- amorphous MgAl2O4 network, one Kr atom, at one cell's bottleneck, in a ring of 5 Al and 5 O atoms, centred 1.59 Å from the nearest atom of the undisturbed glass, closest contact Kr to O 2.54 Å, at the transition state: r2SCAN+rVV10 (remark: a learned potential made the glass; bonds of the glass change; a lower path may be missing; the top is approximate, as no saddle converged) highest harmonic frequency of the guest (host atoms fixed) 220 cm^-1, harmonic vibrational frequency of the guest's 2nd highest mode with the glass atoms frozen 210 cm^-1
- amorphous TiO2 network, one triplet O2 molecule, at one cell's bottleneck, in a ring of 4 Ti and 4 O atoms, centred 1.95 Å from the nearest atom of the undisturbed glass, closest contact O to Ti 2.26 Å, at the transition state: r2SCAN+rVV10 (remark: a learned potential made the glass; bonds of the glass change; the search can miss sites where the gas takes an electron or reacts; the gas is partly an ion, which semilocal DFT favours; a lower path may be missing) highest harmonic frequency of the guest (host atoms fixed) 1290 cm^-1, harmonic vibrational frequency of the guest's 2nd highest mode with the glass atoms frozen 350 cm^-1, 3rd largest harmonic wavenumber of the guest species with the host immobilized 320 cm^-1, rigid-host harmonic frequency ω of guest mode 4 (in descending order of frequency) 280 cm^-1, rigid-host harmonic frequency ω of guest mode 5 (in descending order of frequency) 280 cm^-1
- amorphous SnO2 network, one Kr atom, at one cell's bottleneck, in a ring of 5 Sn and 5 O atoms, centred 1.56 Å from the nearest atom of the undisturbed glass, closest contact Kr to O 2.45 Å, at the transition state: r2SCAN+rVV10 (remark: a learned potential made the glass; bonds of the glass change; a lower path may be missing) highest harmonic frequency of the guest (host atoms fixed) 270 cm^-1, harmonic vibrational frequency of the guest's 2nd highest mode with the glass atoms frozen 180 cm^-1
- amorphous In2O3 network, one H2O molecule, at rest in the lowest-energy site of one cell, centered 2.3 Å from the nearest atom of the pristine glass, shortest contact H–O 1.50 Å: r2SCAN+rVV10 (remark: a learned potential made the glass; for the intact gas, which may also react with the glass; the energy may include a settling of the glass) highest harmonic frequency of the guest (host atoms fixed) 2960 cm^-1, harmonic vibrational frequency of the guest's 2nd highest mode with the glass atoms frozen 2390 cm^-1, 3rd largest harmonic wavenumber of the guest species with the host immobilized 1660 cm^-1, rigid-host harmonic frequency ω of guest mode 4 (in descending order of frequency) 1080 cm^-1, rigid-host harmonic frequency ω of guest mode 5 (in descending order of frequency) 1000 cm^-1, rigid-host harmonic frequency ω of guest mode 6 (in descending order of frequency) 820 cm^-1
- amorphous La2Si2O7 network, one Kr atom, at rest in the lowest-energy site of one cell, centered 1.35 Å from the nearest atom of the pristine glass, shortest contact Kr–O 3.02 Å: r2SCAN+rVV10 (remark: a learned potential made the glass; bonds of the glass change; counted from a lower form of the glass) highest harmonic frequency of the guest (host atoms fixed) 120 cm^-1, harmonic vibrational frequency of the guest's 2nd highest mode with the glass atoms frozen 100 cm^-1, 3rd largest harmonic wavenumber of the guest species with the host immobilized 60 cm^-1
- amorphous Zr2Al2O7 network, one Ar atom, at rest in the lowest-energy site of one cell, centered 2.5 Å from the nearest atom of the pristine glass, shortest contact Ar–O 2.64 Å: r2SCAN+rVV10 (remark: a learned potential made the glass) highest harmonic frequency of the guest (host atoms fixed) 230 cm^-1, harmonic vibrational frequency of the guest's 2nd highest mode with the glass atoms frozen 190 cm^-1, 3rd largest harmonic wavenumber of the guest species with the host immobilized 170 cm^-1
- amorphous As2Se3 network, one CO molecule, at the transition state in the bottleneck of one simulation cell, centered 2.24 Å from the nearest atom of the unperturbed glass, shortest contact C···As 2.77 Å: r2SCAN+rVV10 (remark: a learned potential made the glass; one of the path's saddles is unconfirmed, so the barrier may be too low; a lower path may be missing) highest harmonic frequency of the guest (host atoms fixed) 2090 cm^-1, harmonic vibrational frequency of the guest's 2nd highest mode with the glass atoms frozen 230 cm^-1, 3rd largest harmonic wavenumber of the guest species with the host immobilized 150 cm^-1, rigid-host harmonic frequency ω of guest mode 4 (in descending order of frequency) 120 cm^-1, rigid-host harmonic frequency ω of guest mode 5 (in descending order of frequency) 100 cm^-1
- amorphous Y2Si2O7 network, one triplet O2 molecule, at one cell's bottleneck, in a ring of 2 Y, 3 Si and 5 O atoms, centred 1.28 Å from the nearest atom of the undisturbed glass, closest contact O to O 2.30 Å, at the transition state: r2SCAN+rVV10 (remark: a learned potential made the glass; bonds of the glass change; the search can miss sites where the gas takes an electron or reacts; the gas is partly an ion, which semilocal DFT favours; a lower path may be missing) highest harmonic frequency of the guest (host atoms fixed) 1360 cm^-1, harmonic vibrational frequency of the guest's 2nd highest mode with the glass atoms frozen 370 cm^-1, 3rd largest harmonic wavenumber of the guest species with the host immobilized 320 cm^-1, rigid-host harmonic frequency ω of guest mode 4 (in descending order of frequency) 270 cm^-1, rigid-host harmonic frequency ω of guest mode 5 (in descending order of frequency) 200 cm^-1
- amorphous SiCN:H dielectric whose H atomic fraction is 21% (represented by Si46N32C26H28), one NH3 molecule, at one cell's bottleneck, in a ring of 10 Si, 6 C and 4 N atoms, centred 1.79 Å from the nearest atom of the undisturbed glass, closest contact H to N 1.85 Å, at the transition state: r2SCAN+rVV10 (remark: the glass is a bond-switching model; for the intact gas, which may also react with the glass) highest harmonic frequency of the guest (host atoms fixed) 3500 cm^-1, harmonic vibrational frequency of the guest's 2nd highest mode with the glass atoms frozen 3470 cm^-1, 3rd largest harmonic wavenumber of the guest species with the host immobilized 3380 cm^-1, rigid-host harmonic frequency ω of guest mode 4 (in descending order of frequency) 1680 cm^-1, rigid-host harmonic frequency ω of guest mode 5 (in descending order of frequency) 1640 cm^-1, rigid-host harmonic frequency ω of guest mode 6 (in descending order of frequency) 1140 cm^-1
- amorphous CaMgSi2O6, one N2 molecule, at one cell's bottleneck, in a ring of 1 Ca, 1 Mg, 3 Si and 5 O atoms, centred 1.49 Å from the nearest atom of the undisturbed glass, closest contact N to O 2.34 Å, at the transition state: r2SCAN+rVV10 (remark: a learned potential made the glass; bonds of the glass change; a lower path may be missing) highest harmonic frequency of the guest (host atoms fixed) 2380 cm^-1, harmonic vibrational frequency of the guest's 2nd highest mode with the glass atoms frozen 380 cm^-1, 3rd largest harmonic wavenumber of the guest species with the host immobilized 340 cm^-1, rigid-host harmonic frequency ω of guest mode 4 (in descending order of frequency) 300 cm^-1, rigid-host harmonic frequency ω of guest mode 5 (in descending order of frequency) 240 cm^-1
- amorphous GeSe network, one N2 molecule, at one cell's bottleneck, in a ring of 8 Ge and 5 Se atoms, centred 2.01 Å from the nearest atom of the undisturbed glass, closest contact N to Se 2.78 Å, at the transition state: r2SCAN+rVV10 (remark: a learned potential made the glass; the barrier is only a lower bound for its path; a lower path may be missing; the top is approximate, as no saddle converged) highest harmonic frequency of the guest (host atoms fixed) 2390 cm^-1, harmonic vibrational frequency of the guest's 2nd highest mode with the glass atoms frozen 230 cm^-1, 3rd largest harmonic wavenumber of the guest species with the host immobilized 210 cm^-1, rigid-host harmonic frequency ω of guest mode 4 (in descending order of frequency) 170 cm^-1, rigid-host harmonic frequency ω of guest mode 5 (in descending order of frequency) 160 cm^-1
- amorphous TiSi2O6, one Kr atom, at one cell's bottleneck, in a ring of 1 Ti, 7 Si and 8 O atoms, centred 1.77 Å from the nearest atom of the undisturbed glass, closest contact Kr to O 2.76 Å, at the transition state: r2SCAN+rVV10 (remark: a learned potential made the glass) highest harmonic frequency of the guest (host atoms fixed) 180 cm^-1, harmonic vibrational frequency of the guest's 2nd highest mode with the glass atoms frozen 140 cm^-1
- amorphous Y2O3, one triplet O2 molecule, at one cell's lowest site, centred 2.32 Å from the nearest atom of the undisturbed glass, closest contact O to O 2.40 Å, at rest: r2SCAN+rVV10 (remark: a learned potential made the glass; bonds of the glass change; the search can miss sites where the gas takes an electron or reacts; the gas is partly an ion, which semilocal DFT favours; some of the gas's spin passes to the glass) highest harmonic frequency of the guest (host atoms fixed) 1150 cm^-1, harmonic vibrational frequency of the guest's 2nd highest mode with the glass atoms frozen 280 cm^-1, 3rd largest harmonic wavenumber of the guest species with the host immobilized 250 cm^-1, rigid-host harmonic frequency ω of guest mode 4 (in descending order of frequency) 230 cm^-1, rigid-host harmonic frequency ω of guest mode 5 (in descending order of frequency) 190 cm^-1, rigid-host harmonic frequency ω of guest mode 6 (in descending order of frequency) 160 cm^-1
- amorphous Hf2Si2O5N2, one H2O molecule, at one cell's lowest site, centred 2.17 Å from the nearest atom of the undisturbed glass, closest contact H to O 1.76 Å, at rest: r2SCAN+rVV10 (remark: a learned potential made the glass; for the intact gas, which may also react with the glass) highest harmonic frequency of the guest (host atoms fixed) 3360 cm^-1, harmonic vibrational frequency of the guest's 2nd highest mode with the glass atoms frozen 3320 cm^-1, 3rd largest harmonic wavenumber of the guest species with the host immobilized 1620 cm^-1, rigid-host harmonic frequency ω of guest mode 4 (in descending order of frequency) 850 cm^-1, rigid-host harmonic frequency ω of guest mode 5 (in descending order of frequency) 750 cm^-1, rigid-host harmonic frequency ω of guest mode 6 (in descending order of frequency) 660 cm^-1
- borosilicate glass with four B to 15 Si (modelled as Si30B8O72), one N2 molecule, at one cell's lowest site, centred 3.22 Å from the nearest atom of the undisturbed glass, closest contact N to O 3.06 Å, at rest: r2SCAN+rVV10 (remark: the glass is a bond-switching model) highest harmonic frequency of the guest (host atoms fixed) 2500 cm^-1, harmonic vibrational frequency of the guest's 2nd highest mode with the glass atoms frozen 110 cm^-1, 3rd largest harmonic wavenumber of the guest species with the host immobilized 80 cm^-1, rigid-host harmonic frequency ω of guest mode 4 (in descending order of frequency) 70 cm^-1, rigid-host harmonic frequency ω of guest mode 5 (in descending order of frequency) 40 cm^-1, rigid-host harmonic frequency ω of guest mode 6 (in descending order of frequency) 40 cm^-1
- amorphous GeSe2 network, one CH4 molecule, at rest in the lowest-energy site of one cell, centered 1.9 Å from the nearest atom of the pristine glass, shortest contact H–Se 2.99 Å: r2SCAN+rVV10 (remark: a learned potential made the glass; counted from a lower form of the glass) rigid-host harmonic frequency ω of guest mode 13 (in descending order of frequency) 120 cm^-1, rigid-host harmonic frequency ω of guest mode 14 (in descending order of frequency) 100 cm^-1, rigid-host harmonic frequency ω of guest mode 15 (in descending order of frequency) 90 cm^-1